[HSE12] Ru-Rh-Ag compound Ru₂Rh₃Ag₃ (Pmm2, orthorhombic): net moment = 1.03 μB/atom
[DFT-r2SCAN] CsMg₃ZnPAs₂ (Pmm2, orthorhombic): mean electron mass = 0.29 m_e
[r2SCAN+rVV10] In₆N₅As (P31m, trigonal), under uniaxial strain of -2.4% in the [112̄0] direction: computed band gap = 0.00 eV
[DFT-PBEsol] Mg-Pd-In compound Mg₄Pd₃In (P4/mmm, tetragonal), uniaxial ε_[001] = +2.4%, ε⊥ = 0 (remark: doubtful): energy relative to the unstrained cell = 2.474 meV/atom
[DFT-HSE06] Ho₂CN₂O₂ (P3̄m1, trigonal) (remark: doubtful: the cells may be in different spin or electronic states, so their differences needn't come from the stated change): hole mass (harmonic mean over directions) = 2.870 m_e, largest spin moment on one atom = 3.946 μB
[DFT-r2SCAN] BaRhIrSi2 (I-4m2): density of states within about 0.2 eV of the Fermi level = 0.230 states/eV per atom
[DFT-PBEsol] Co-Ga compound Co₃Ga (Fm3̄m, cubic): volume = 11.0 Å³/atom
[MACE-MPA-0 (machine-learned potential)] Nb3WSi2C6 (P3m1): elastic constant C44 = 23.80 GPa, Poisson's ratio (Hill average) = 0.386, longitudinal speed of sound in a polycrystal = 5.932 km/s, transverse speed of sound in a polycrystal = 2.556 km/s, elastic Debye temperature = 368.1 K